Computed values

Calculations on bilayer WSSe at the midpoint between AbA/BcB and AbA/CaC stacking (bottom layer S-W-Se, top layer Se-W-S, read upward) (layers pressed together at 1 GPa, registry given from bottom to top, anions as capital letters) with DFT (LDA) (remark: not checked against measurements) yield an enthalpy relative to AbA BcB stacking of 23.28 meV per unit cell and a spacing of the atomic planes bounding the van der Waals gap of 3.143 Å.